Computed values

Task: estimate the r²SCAN result for a Sb substitutional in Ni (1 in 27).
Answer: density of states within about 0.4 eV of the Fermi energy 1.170 states/eV per atom, degree of spin polarisation around E$_F$ -71.91 % and largest on-site spin moment 0.814 Bohr magnetons

Q: What does GGA-PBEsol give for a neutral Pd vacancy (11-fold site) in SrCaPd4In2 in P-6m2 (32-atom cell)?
A: The density of states within about 0.4 eV of the Fermi energy is 0.469 states/eV per atom.

Q: What does SOGGA give for La5TlS4 in I4/m?
A: The density of states within about 0.4 eV of the Fermi energy is 0.484 states/eV per atom.

Q: What does DFT-LDA give for Sr replacing Ca in CaCu$_3$S$_3$ in R$\bar{3}$ (1 in 8)?
A: The density of states within about 0.4 eV of the Fermi energy is 0.617 states/eV per atom.

Task: estimate the r2SCAN+rVV10 result for ordered V$_2$Mo$_{0.25}$W$_{0.75}$Ni in I4/mmm.
Answer: density of states within about 0.4 eV of the Fermi energy 1.139 states/eV per atom

Q: What does r²SCAN give for In replacing Al (5-fold site) in LaAl$_3$Si in I4mm (1 in 15)?
A: The density of states within about 0.4 eV of the Fermi energy is 0.420 states/eV per atom.

Task: estimate the SOGGA11 result for Ta replacing Nb (next to 12 Co, 1 Nb and 3 Pt) in Nb$_3$Co$_8$Pt in P3m1 (1 in 9) (remark: not the ground state).
Answer: density of states within about 0.4 eV of the Fermi energy 1.353 states/eV per atom, degree of spin polarisation around E$_F$ -4.08 %, total spin moment per cell 3.345 Bohr magnetons and largest on-site spin moment 0.412 Bohr magnetons

Task: estimate the BEEF-vdW result for Hf$_2$Ni$_2$Si$_3$ in P2$_1$/m.
Answer: density of states within about 0.4 eV of the Fermi energy 0.414 states/eV per atom

Q: What does HSE06+D3(BJ) give for Nb2WVS8 in Pmm2, #25?
A: The density of states within about 0.4 eV of the Fermi energy is 0.139 states/eV per atom and the largest on-site spin moment is 1.414 Bohr magnetons.

Q: What does HSE give for a neutral Ga-on-Sc antisite defect (13-fold site) in Sc$_6$NiGa$_2$ in P$\bar{6}$2m (27-atom cell)?
A: The density of states within about 0.4 eV of the Fermi energy is 0.567 states/eV per atom, the degree of spin polarisation around E$_F$ is 26.93 % and the largest on-site spin moment is 0.386 Bohr magnetons.

Task: estimate the HSE06+D3(BJ) result for V$_3$Te$_2$ in I4/mmm.
Answer: density of states within about 0.4 eV of the Fermi energy 0.513 states/eV per atom

Task: estimate the r2SCAN+D3(BJ)+SOC result for S replacing C (site 2 of 2) in Hf$_8$C$_3$N$_2$ in C2/m (1 in 6).
Answer: density of states within about 0.4 eV of the Fermi energy 0.426 states/eV per atom

Task: estimate the r²SCAN result for a neutral P-on-As antisite defect in La$_8$As$_3$PSe$_4$ in R$\bar{3}$m (32-atom cell).
Answer: density of states within about 0.4 eV of the Fermi energy 0.422 states/eV per atom

Task: estimate the HSE result for Nb4Co3Ni3Al2 in Pm.
Answer: density of states within about 0.4 eV of the Fermi energy 0.747 states/eV per atom

Task: estimate the BLYP result for CaMnRhP$_2$ in I$\bar{4}$m2.
Answer: density of states within about 0.4 eV of the Fermi energy 0.477 states/eV per atom

Task: estimate the HISS result for Zn replacing In in MgRh$_3$In$_2$ in P$\bar{3}$m1 (1 in 12).
Answer: density of states within about 0.4 eV of the Fermi energy 0.241 states/eV per atom